At the PET-OMat-S (machine-learned potential) level, monoclinic YNiIn [C2/m] shows a polycrystalline shear modulus in the Voigt-Reuss-Hill approximation of 29.75 GPa, a polycrystalline Young's modulus (Hill) of 78.84 GPa, a Poisson's ratio (Voigt–Reuss–Hill average) of 0.325, a polycrystalline longitudinal sound velocity of 4.065 km/s, a transverse sound velocity vt of the polycrystalline aggregate of 2.070 km/s and an elastic-constant Debye temperature TD of 250.6 K.

At the PBEsol+DMFT level, orthorhombic Zr3Ni3Al2Ga [Amm2] shows a max. long-lived d moment (PM state) of 0.064 μ_B, a largest instantaneous d-shell magnetic moment of 1.046 μ_B and a ratio of the quasiparticle effective mass to the band mass of 1.087.

According to LDA, hexagonal KSrGeO3F [P-6m2] has a me* of 0.52 m0.

At the LDA level, orthorhombic Sr2Al2O5 [Immm] shows a me* of 0.49 m0.

At the r²SCAN level, a 2D sheet of PuI3 shows a maximum local spin moment of 4.942 μ_B.

According to HSEsol, tetragonal LuAgS2 [I41md] has a calculated bandgap of 1.86 eV.

According to r²SCAN, orthorhombic WCu5 [Amm2] (-4.5% biaxial strain in (100), no Poisson relaxation) has a D(E) averaged from about 0.2 eV below to about 0.2 eV above EF of 0.469 states/eV per atom, a strain energy Es of 83.89 meV/atom and a mean in-plane normal stress in the tension-positive convention of -26.90 GPa.

At the r²SCAN level, monoclinic ScGaInAlN4 [Pm] shows a lattice parameter a of 5.315 Å, a b-axis length of 3.322 Å, a c of 5.824 Å, a volumetric mass density of 5.047 g/cm³, an average nearest-neighbor distance of 1.964 Å and a lattice angle β of the conventional cell of 90.14 deg.